Computed values

| formula | space group | system | method | remark | surface energy per unit area [J/m^2] |
|---|---|---|---|---|---|
| (100)-oriented TmCo₂B₂C surface | I4/mmm, no. 139 | t_film = 3.5 Å | r2SCAN | doubtful | 2.26 |
| (010)-oriented CaMg₅Ag₂ surface | Immm, no. 71 | t_film = 8.7 Å | HSE06 | doubtful: it includes the strain energy of another functional's geometry | 0.74 |